Cu substituting for Al at the Σ3 (112)[1-10] symmetric tilt grain boundary in L12 Al3Sc (0.61 solute atoms per nm²) was studied in r2SCAN (remark: not checked against measurements; the solute's site lies off the boundary plane), where its segregation energy at the most favourable site relative to the corresponding bulk Al$_3$Sc site, negative if bound equals -0.03 eV.